First-principles data

* 2H-tungsten diselenide: r2SCAN clamped-ion permittivity ε∞ computed with the r2SCAN functional 11.71
* high-temperature Ru2Ge3: HSE06 theoretical Eg 0.78 eV [observed: band gap = 0.34 eV (tetragonal (high-temperature), high-temperature phase, from resistivity, resistivity vs temperature)]